{"formula": "RbMnPuBr6", "sg": "P-31c", "xc": "r²SCAN+U+rVV10", "formation energy per atom [eV atom⁻¹]": -1.70}
{"formula": "Ag3SbSe3", "sg": "P21/c", "xc": "r2SCAN meta-GGA", "hole mass along an axis tilted 13° from [10−1] [m0]": 0.79, "hole mass along the b-axis [m0]": 1.1, "hole mass along an axis tilted 7° from [101] [m0]": 1.7}
{"formula": "Zr6PTe2", "sg": "P-62m", "xc": "r2SCAN meta-GGA", "DOS at the Fermi level (SOC included) [per eV per atom]": 1.06}
{"formula": "FeCrO2Br2", "sg": "Pmm2", "xc": "r²SCAN+U+rVV10", "in-plane m_h* [m0]": 0.85, "density of states effective mass of holes [m0]": 2.8, "valence band effective density of states N_v at 300 K [cm⁻³]": 1.2e+20, "energy separation to the next valence band of the same spin [eV]": 0.10, "energy distance to the opposite-spin VBM [eV]": 0.26}
{"formula": "Mg2MnCr3S8", "sg": "R-3m", "xc": "r2SCAN meta-GGA", "net magnetic moment μ [Bohr magnetons per atom]": 0.93}
{"formula": "C14H10ClNO2", "sg": "P-1", "xc": "r²SCAN+rVV10", "C 2p electron count per atom (filled states)": 2.7, "normalized first moment of the occupied C 2p projected density of states about the VBM [eV]": -4.87, "H 1s electron count per atom (filled states)": 0.7, "normalized first moment of the occupied H 1s projected density of states about the VBM [eV]": -5.61, "O 2p electron count per atom (filled states)": 4.4, "normalized first moment of the occupied O 2p projected density of states about the VBM [eV]": -4.58}
{"formula": "YTeS", "sg": "Immm", "xc": "HSE06 hybrid DFT", "bandgap calculated with spin–orbit coupling (SOC) [eV]": 0.00}
{"formula": "ZrRh", "sg": "Pm-3m", "xc": "r2SCAN meta-GGA", "CIELAB lightness": 68, "CIE a*": 9, "yellowness (b*)": 6, "C*_ab": 10}